ωB97X-D3(BJ) predicts that gaseous Hf(MeCp)(NMe2)2⁻ (singlet, anion of: bis(dimethylamido)(methylcyclopentadienyl)hafnium) (remark: more diffuse functions might bind the anion more) has a charge on the Hf atom from Hirshfeld population analysis (HPA) of 0.29 e, a Hirshfeld charge on the MeCp ligand of -0.55 e and a sum of Hirshfeld atomic charges within each NMe2 ligand of -0.38 e.
ωB97X-D3(BJ) gives gaseous HfH(NMe2)3⁺ (doublet, cation of: tris(dimethylamido)hydridohafnium) a charge on the Hf atom from Hirshfeld population analysis (HPA) of 0.74 e, a q_Hirshfeld(terminal H on central Hf) of -0.19 e, a least positive Hirshfeld partial charge on a dimethylamido (NMe2) ligand of 0.00 e, a max. Hirshfeld charge per NMe₂ ligand of 0.41 e, a Hirshfeld spin population on the Hf atom of -0.02 and an integrated spin density on the monoatomic H ligand of the central Hf (Hirshfeld partitioning) of 0.00.
ωB97X-D3(BJ) gives gaseous HfH(NMe2)2⁻ (singlet, anion of: bis(dimethylamido)hydridohafnium) a charge on the Hf atom from Hirshfeld population analysis (HPA) of 0.02 e, a q_Hirshfeld(terminal H on central Hf) of -0.26 e, a least positive Hirshfeld partial charge on a dimethylamido (NMe2) ligand of -0.41 e and a max. Hirshfeld charge per NMe₂ ligand of -0.35 e.
ωB97X-D3(BJ) gives gaseous HfCp2⁺ (doublet, cation of: bis(cyclopentadienyl)hafnium) a charge on the Hf atom from Hirshfeld population analysis (HPA) of 0.69 e, a least positive Hirshfeld charge on one cyclopentadienyl ligand of 0.15 e, a most positive Hirshfeld charge on one cyclopentadienyl ligand of 0.16 e, a Hirshfeld spin population on the Hf atom of 0.74 and a Hirshfeld spin population on each cyclopentadienyl ligand of 0.13.
ωB97X-D3(BJ) predicts that gaseous Hf(EtCp)(NMe2)2⁻ (singlet, anion of: bis(dimethylamido)(ethylcyclopentadienyl)hafnium) (remark: more diffuse functions might bind the anion more) has a charge on the Hf atom from Hirshfeld population analysis (HPA) of 0.30 e, a sum of Hirshfeld atomic charges over the ethylcyclopentadienyl ligand of -0.57 e and a sum of Hirshfeld atomic charges within each NMe2 ligand of -0.36 e.
ωB97X-D3(BJ) predicts that gaseous HfCl(OMe)3 (name: chlorotrimethoxohafnium) has a charge on the Hf atom from Hirshfeld population analysis (HPA) of 0.82 e, a charge on the Cl atom from Hirshfeld population analysis (HPA) of -0.26 e and a net charge of each methoxo ligand from Hirshfeld analysis of -0.19 e.
ωB97X-D3(BJ) predicts that gaseous HfBr2⁻ (doublet, anion of: hafnium dibromide) has a charge on the Hf atom from Hirshfeld population analysis (HPA) of -0.25 e, a Hirshfeld charge on each Br atom of -0.37 e, a Hirshfeld spin population on the Hf atom of 0.98 and a Hirshfeld spin density on each bromine atom of 0.01.
ωB97X-D3(BJ) predicts that gaseous Hf(OtBu)2⁺ (doublet, cation of: bis(tert-butoxo)hafnium) has a charge on the Hf atom from Hirshfeld population analysis (HPA) of 1.00 e, a Hirshfeld charge on each tert-butoxo ligand of 0.00 e, a Hirshfeld spin population on the Hf atom of 0.97 and a Hirshfeld spin population on each tert-butoxo ligand of 0.02.
ωB97X-D3(BJ) gives gaseous HfCpMe3⁺ (doublet, cation of: (cyclopentadienyl)trimethylhafnium) a charge on the Hf atom from Hirshfeld population analysis (HPA) of 0.73 e, a q_Hirshfeld(Cp) of 0.20 e, a least positive Hirshfeld charge on one methyl ligand of -0.12 e, a max. Hirshfeld charge on one Me ligand of 0.32 e, a Hirshfeld spin population on the Hf atom of 0.15 and a Hirshfeld spin density on the cyclopentadienyl ligand of 0.03.
ωB97X-D3(BJ) predicts that gaseous HfCl3(OiPr)⁻ (doublet, anion of: trichloro(isopropoxo)hafnium) has a charge on the Hf atom from Hirshfeld population analysis (HPA) of 0.40 e, a minimum Hirshfeld charge on a single Cl atom of -0.37 e, a highest q_Hirshfeld among the Cl atoms of -0.35 e, a Hirshfeld charge on the isopropoxide ligand of -0.32 e, a Hirshfeld spin population on the Hf atom of 0.85 and a minimum Hirshfeld atomic spin population ρs(Cl) of 0.03.
ωB97X-D3(BJ) predicts that gaseous HfCl4(OMe2)⁺ (doublet, cation of: tetrachloro(dimethyl ether)hafnium) has a charge on the Hf atom from Hirshfeld population analysis (HPA) of 0.67 e, a minimum Hirshfeld charge on a single Cl atom of -0.10 e, a highest q_Hirshfeld among the Cl atoms of 0.07 e, a Hirshfeld charge on the dimethyl ether ligand of 0.43 e, a Hirshfeld spin population on the Hf atom of 0.01 and a minimum Hirshfeld atomic spin population ρs(Cl) of 0.00.
ωB97X-D3(BJ) gives gaseous HfCl2Br⁺ (singlet, cation of: bromodichlorohafnium) a charge on the Hf atom from Hirshfeld population analysis (HPA) of 1.03 e, a Hirshfeld charge on each Cl atom of -0.03 e and a charge on the Br atom from Hirshfeld population analysis (HPA) of 0.03 e.
ωB97X-D3(BJ) gives gaseous Hf(SH)2⁻ (doublet, anion of: bis(sulfanyl)hafnium) a charge on the Hf atom from Hirshfeld population analysis (HPA) of -0.23 e, a net Hirshfeld charge of each SH group of -0.39 e, a Hirshfeld spin population on the Hf atom of 0.95 and a Hirshfeld spin population on each sulfanyl ligand of 0.02.
ωB97X-D3(BJ) gives gaseous HfCl3(OtBu)⁻ (doublet, anion of: (tert-butoxo)trichlorohafnium) a charge on the Hf atom from Hirshfeld population analysis (HPA) of 0.40 e, a Hirshfeld charge on each Cl atom of -0.35 e, a Hirshfeld (stockholder) charge of the t-butoxy moiety of -0.31 e, a Hirshfeld spin population on the Hf atom of 0.85, a Hirshfeld spin density on each chlorine atom of 0.03 and a Hirshfeld-integrated spin density ρs on the tert-butoxide group of 0.04.
ωB97X-D3(BJ) gives gaseous HfMe(NMe2)⁺ (doublet, cation of: (dimethylamido)(methyl)hafnium) a charge on the Hf atom from Hirshfeld population analysis (HPA) of 0.96 e, a Hirshfeld charge on the CH₃ ligand of -0.06 e, a net charge on the dimethylamino ligand from Hirshfeld population analysis of 0.10 e, a Hirshfeld spin population on the Hf atom of 0.96, a methyl Hirshfeld spin population of 0.03 and a dimethylamido ligand spin population from Hirshfeld analysis of 0.01.
ωB97X-D3(BJ) predicts that gaseous HfCl3(NH3)⁻ (singlet, anion of: amminetrichlorohafnium) has a charge on the Hf atom from Hirshfeld population analysis (HPA) of -0.05 e, a minimum Hirshfeld charge on a single Cl atom of -0.37 e, a highest q_Hirshfeld among the Cl atoms of -0.34 e and an ammine ligand charge (Hirshfeld) of 0.13 e.